Computed values

DFT-LDA predicts that K2PdTe2 (space group Cmc21) has a theoretical smallest direct gap of 1.080 eV.
PET-MAD-S 1.6 (machine-learned potential) gives Pt₅CuP (space group P4/mmm, no. 123) (+1.5% equibiaxial strain in (001), other strain components zero) an energy relative to the unstrained cell of 9.426 meV/atom and a mean in-plane stress, positive in tension of 6.551 GPa.
GGA-PBEsol gives BaCa2Ag3O6 (space group C2/m) a density of states within about 0.4 eV of the Fermi level of 0.168 states/eV per atom.
PET-OMat-S (machine-learned potential) predicts that Ta₂CoCu (space group I4/mmm, no. 139) (remark: without LO-TO splitting) has a highest zone-center phonon of 231 cm-1.
DD-r²SCANH gives C₂H₄N₂S₂ (space group P2₁/c, no. 14) (pressure: 3 GPa) a theoretical smallest direct gap of 3.941 eV.
r²SCAN+SOC gives NbWCu₂Rh₂ (space group Imm2, no. 44) a volume of 14.1 Å³/atom.
PET-OMat-S (machine-learned potential) predicts that Ti4SiC2N3 (space group R3m) has a bulk modulus of 243 GPa.
r2SCAN meta-GGA predicts that Ag₅Al₂ (space group I4/mmm, no. 139) has a volume of 16.5 Å³/atom.